Computed values

Within optB88-vdW, a neutral In-site vacancy (VIn) in CaZnIn (Pnma) (24-atom host supercell, chemical potentials taken from the elemental phases) (remark: doubtful: it includes the strain energy of another functional's geometry) is found to have a defect formation energy of 1.47 eV.

Within PBEsol, a neutral Pd-site vacancy (VPd) (site 4 of 4) in Hf2ZrPd9 (P4/mmm) (24-atom host supercell, chemical potentials taken from the elemental phases) is found to have a defect formation energy of 2.44 eV.